DFT results

When Mn₂Zn₅ [C2/c] is calculated with r2SCAN meta-GGA, the shear modulus is 44.0 GPa, the Young's modulus is 114 GPa, the Poisson ratio is 0.29, the density is 7.33 g/cm³, the hydrostatic bulk modulus is 90.7 GPa and the universal anisotropy index is 0.22.